Computed values

When IrFeTi2 in Fm-3m is calculated with r2SCAN, the magnetization M is 0.22 μB/atom.

When Co2SmB2 in I4/mmm is calculated with r2SCAN, the magnetization M is 1.14 μB/atom.

When a (110) slab of AlRuCrHf in F-43m (film thickness 11.0 Å) is calculated with mBEEF, the magnetization M is 0.77 μB/atom.

When a (010) slab of Cu2Pt3Fe in Cmmm (film thickness 17.5 Å) is calculated with WC, the magnetization M is 0.67 μB/atom.

When a (010) slab of NiPt6Co2 in Fmmm (film thickness 5.6 Å) is calculated with r2SCAN+rVV10, the magnetization M is 0.89 μB/atom.

We ran HISS on Ba2CuGe2O7 in P-421m and found that its magnetization M is 0.08 μB/atom.

We ran TASK on a (110) slab of InCrHf2 in P4/mmm (film thickness 6.9 Å) (remark: doubtful) and found that its magnetization M is 0.52 μB/atom.

We ran rVV10 on Ti2ZrMoSe3S5 in Cm and found that its magnetization M is 0.15 μB/atom.

We ran r2SCAN on the (100) surface of ZrCo2As2 in P4/nmm (5.9 Å film) and found that its magnetization M is 0.27 μB/atom.

When a sheet of Hf3VSe6Te2 in Pm (1 layer) is calculated with rVV10, the magnetization M is 0.11 μB/atom.

We ran PBEsol on a (10-11) slab of Ni3Rh2 in R-3m (film thickness 6.7 Å) and found that its magnetization M is 0.57 μB/atom.

We ran HSE12 on Ti8Co7Ir in I4/mmm and found that its magnetization M is 0.46 μB/atom.

We ran HSE06 on a (100) slab of ZnEuSbF in P4/nmm (film thickness 8.5 Å) and found that its magnetization M is 1.75 μB/atom.

We ran PBEsol on a (110) slab of AlCoRh2 in Fm-3m (film thickness 8.3 Å) and found that its magnetization M is 0.75 μB/atom.

We ran HSE06 on a (110) slab of CrScO4 in I41/amd (film thickness 7.2 Å) and found that its magnetization M is 0.17 μB/atom.

When a (010) slab of In2NiDy in Cmcm (film thickness 10.2 Å) is calculated with PBEsol, the magnetization M is 1.18 μB/atom.

When MnNi3La2Si4 in P-4m2 is calculated with r2SCAN, the magnetization M is 0.31 μB/atom.

When a sheet of VTe4 in P4/nbm (2L) is calculated with HSE06+D3(BJ), the magnetization M is 0.26 μB/atom.

We ran r2SCAN on Ni2UP2 in I4/mmm and found that its magnetization M is 0.50 μB/atom.

We ran HSE06 on a (10-10) slab of SnMn3 in P63/mmc (film thickness 9.3 Å) and found that its magnetization M is 2.72 μB/atom.

We ran PBEsol on the (11-20) surface of Mn4ZnGaC2 in P-6m2 (5.7 Å film) and found that its magnetization M is 1.01 μB/atom.

We ran HSE06 on a (11-20) slab of CoIrSrO6 in P312 (film thickness 10.1 Å) (remark: doubtful: the run may have ended in a false, metastable or unconverged electronic or spin state) and found that its magnetization M is 0.22 μB/atom.

When Eu2O2S in P-3m1 is calculated with r2SCAN, the magnetization M is 2.40 μB/atom.

We ran vdW-DF-C09 on a (001) slab of VCs2F4 in I4/mmm (film thickness 7.3 Å) (remark: not the ground state) and found that its magnetization M is 0.43 μB/atom.

We ran BEEF-vdW on a (110) film of ZnIr4Fe (≈8-Å-thick layer) (remark: not the ground state) and found that its magnetization M is 0.45 μB/atom.

When Ni5Rh4 in I4/mmm is calculated with r2SCAN+rVV10, the magnetization M is 0.84 μB/atom.

We ran PBEsol on the (10-10) surface of Rb2PuCl6 in P-3m1 (18.8 Å film) and found that its magnetization M is 0.44 μB/atom.

When Ni7Co in Fm-3m is calculated with PBEsol, the magnetization M is 0.74 μB/atom.

When NiPt8 in I4/mmm is calculated with PBEsol+SOC, the magnetization M is 0.17 μB/atom.

When a (100) slab of CoCeGe in P4/nmm (film thickness 4.1 Å) is calculated with BEEF-vdW, the magnetization M is 0.16 μB/atom.

We ran LDA on a (100) slab of Pt2CoZr in I4/mmm (film thickness 7.8 Å) and found that its magnetization M is 0.30 μB/atom.

We ran PBEsol on a (010) slab of Hf3Co2Ge4 in C2/m (film thickness 7.9 Å) and found that its magnetization M is 0.13 μB/atom.